First-principles data

## Ti3Pt (Pm-3n), +2% biaxial strain in the (111) plane, other dimensions held
PET-OMAD-S (machine-learned potential) results
remark: without LO-TO splitting
highest-frequency Γ mode without LO–TO splitting: 301 cm⁻¹

## Ti₃Cu (Immm, no. 71)
EAM (force field) results
remark: without LO-TO splitting
highest-frequency Γ mode without LO–TO splitting: 318 cm⁻¹

## Ti2NbC2Si (P-6m2)
PBEsol results
remark: without LO-TO splitting
highest-frequency Γ mode without LO–TO splitting: 675 cm⁻¹

## Zr₂VAl₃ (R3̄m, no. 166), under uniaxial strain of +2.4% in the [0001] direction
r2SCAN results
remark: without LO-TO splitting
highest-frequency Γ mode without LO–TO splitting: 464 cm⁻¹

## Tl4Au4Se2TeS (Imm2)
PBEsol results
remark: without LO-TO splitting
highest-frequency Γ mode without LO–TO splitting: 319 cm⁻¹

## BaAuZnIn (R3m, no. 160)
HSE12s results
remark: without LO-TO splitting
highest-frequency Γ mode without LO–TO splitting: 156 cm⁻¹

## Zr3PtSe8 (P-3m1)
r2SCAN+D3(BJ) results
remark: without LO-TO splitting
highest-frequency Γ mode without LO–TO splitting: 269 cm⁻¹

## ordered YScSe₁.₅S₀.₅ (Pm, no. 6), -3% equibiaxial strain in (001), other strain components zero
r2SCAN results
remark: without LO-TO splitting
highest-frequency Γ mode without LO–TO splitting: 352 cm⁻¹